- TlAlS2 (C2/c): r2SCAN cell volume per atom 25 Å3/atom
- La8Cr3TiRu4O24 (P-1): r2SCAN cell volume per atom 12 Å3/atom